Computed values

r2SCAN run on Sr2Ni2Zn15 (R-3m) finished: E_form = -0.18 eV per atom
r2SCAN run on Ta2MoZn (#123) finished: E_form = -0.10 eV per atom
r2SCAN+rVV10 run on C20H22N2O10S2Zn (#12) finished: E_form = -0.44 eV per atom
r2SCAN+rVV10 run on Na2BiSbSe4 (#119) finished: E_form = -0.77 eV per atom
r2SCAN run on B1 gadolinium nitride finished: E_form = -1.78 eV per atom; vs lab value: formation enthalpy -331 kJ/mol (rock salt)
r2SCAN+rVV10 run on LiHgSnI3 (#11) finished: E_form = -0.63 eV per atom
r2SCAN run on Rb6TcF12 (#2) finished: E_form = -2.56 eV per atom
r2SCAN run on Cu4ScSe4 (#121) finished: E_form = -0.60 eV per atom
r2SCAN run on Ni2Si3 (#194) finished: E_form = -0.39 eV per atom
r2SCAN run on Mg14FeBi (#187) finished: E_form = 0.06 eV per atom
r2SCAN run on VWCr3 (#63) finished: E_form = 0.07 eV per atom
r2SCAN+U run on Ba4Bi3FeO12 (#229) finished: E_form = -2.10 eV per atom
r2SCAN run on ordered Hf0.5Ti1.5Al (#164) finished: E_form = -0.34 eV per atom
r2SCAN run on Ca2Cu3Si2 (#12) finished: E_form = -0.32 eV per atom
r2SCAN+rVV10 run on NbSeS (#186) finished: E_form = -1.12 eV per atom
r2SCAN run on BiCuSF2 (#63) finished: E_form = -1.46 eV per atom
r2SCAN run on LaTiAsO (#129) finished: E_form = -2.25 eV per atom
r2SCAN+U run on CoPtNpO6 (#163) finished: E_form = -1.77 eV per atom
r2SCAN+rVV10 run on Li2ZnSnTe4 (#7) finished: E_form = -0.64 eV per atom
r2SCAN run on MoFe4 (I4/mmm) finished: E_form = 0.08 eV per atom
r2SCAN run on Gd2NCl3 (Pbcn) finished: E_form = -2.42 eV per atom
r2SCAN+rVV10 run on Sr2PdP (P21/m) finished: E_form = -0.91 eV per atom
r2SCAN run on LaIr4Ga6 (#187) finished: E_form = -0.62 eV per atom
r2SCAN run on Cs2NaNbF6 (#225) finished: E_form = -3.07 eV per atom